Simulation summary

At the LDA level, Al₂MoNi (Fm3̄m, cubic) shows a formation energy of -0.22 eV per atom.